First-principles data

compound & case & method & remark & log10 of the reactive sticking coefficient at 300 °C, neglecting site blocking by the layer \\
\hline
chd(ads) → cyclo[CH$_{2}$CHCHCHCHCH](ads) + H(ads) on CH$_{2}$CHCH$_{2}$-precovered Mo(110) (2.7 CH$_{2}$CHCH$_{2}$ per nm²) & 1.12 nm² cell, chd: 1,3-cyclohexadiene & harmonic transition-state theory on RPBE//rev-vdW-DF2 & the layer rearranges into a higher form than its reference, and a lower one may exist; any barrier to entering the layer is left out; may be too fast, as any rise to the separated fragments isn't counted & -7.7 \\